DFT results

TiWPtSi3 (Amm2) was studied in optB88-vdW, where its D(E) averaged from about 0.2 eV below to about 0.2 eV above EF equals 0.576 states/eV per atom.